## ordered Hf0.5Ti0.5N in No. 141
r²SCAN results
net magnetization: 0.00 μB per atom

## SbClF6 in No. 12
r²SCAN+rVV10 results
shear modulus: 10 GPa
Young's modulus: 25 GPa

## Pd6HfSc in No. 225, spin-orbit: if heavy
the Boltzmann equation for a metal (on r²SCAN's electron-phonon coupling, with PBEsol's spin-orbit correction) results
resistivity due to phonon scattering at 300 K, calculated with the r2SCAN functional and any correction for spin-orbit interaction: 6.44 micro-ohm cm
r2SCAN electron-phonon resistivity at 300 K in the lowest-resistivity direction, including any SOC correction: 6.44 micro-ohm cm
r2SCAN electrical resistivity anisotropy ratio (max/min, including any SOC correction): 1.00
conduction-electron mean free path at 300 K calculated with r2SCAN plus any correction for spin-orbit interaction: 40.6 nm
Drude scattering time τ at 300 K: 50.6 fs
r2SCAN resistivity of a square wire of width 8 nm at 300 K, including any spin-orbit correction: 19.0 micro-ohm cm

## CaMg5Bi4 in P-3m1
Boltzmann equation in r²SCAN+rVV10 results
coherence fraction κ_C/(κ_P + κ_C) at 300 K in vdW-corrected r2SCAN: 9.00 %
κ_ph anisotropy ratio (max/min, 300 K, r2SCAN-BTE): 1.13
lattice thermal conductivity along the least conductive direction at 300 K (BTE, r2SCAN): 1.42 W m⁻¹ K⁻¹
r2SCAN+vdW average phonon linewidth-to-frequency ratio at 300 K: 4.6 %
average κ_L at 300 K (BTE, r2SCAN): 1.48 W m⁻¹ K⁻¹

## wurtzite SiC, temperature: 300, grain: 20
r²SCAN results
phonon thermal conductivity κ_ph in the direction where it is highest, from the Boltzmann equation with r2SCAN at 300 K: 501.82 W m⁻¹ K⁻¹
isotopically pure average lattice thermal conductivity at 300 K (r2SCAN, BTE): 537.96 W m⁻¹ K⁻¹
four-phonon contribution to the total scattering rate of heat-carrying phonons at 300 K (BTE, r2SCAN): 1.2 %
MFP below which phonons contribute 50% of κ_lat at 300 K (r²SCAN, BTE): 953.8 nm
κ_ph,a (300 K, r2SCAN BTE): 501.82 W m⁻¹ K⁻¹
κ_lat,b (300 K, BTE, r2SCAN): 501.82 W m⁻¹ K⁻¹
experiment: SiC (6H, P63mc): thermal conductivity = 4.9 W/(cm K) (single crystal, in the basal plane, 300 K, n-type, N impurity 1e17 per cm3, longitudinal heat flow)

## PdB5P7O26 in No. 3
HSE06 results
theoretical band gap: 3.47 eV

## In6ScSe2S6 in No. 225
r²SCAN results
cell volume per atom: 23.4 A^3/atom

## PtNi9 in No. 139
r²SCAN results
cell volume per atom: 11.6 A^3/atom